Calculations on a surface Mo atom (bonded to H, O and 10 Mo, and to S of the adsorbate; 1.1 Å below the adsorbate-free surface's top heavy atom) beside reacted H2S (split into SH (on Mo) and H (on Mo)) on Mo(110), with half a layer of O in threefold hollows (2×1) (coverage 0.89 per nm²) with r2SCAN on r2SCAN+rVV10 geometries (remark: other products may be lower) yield a Bader charge of Mo (ground state) of 0.67 e and a Bader charge of Mo (with the core hole, counting its charge) of 0.19 e.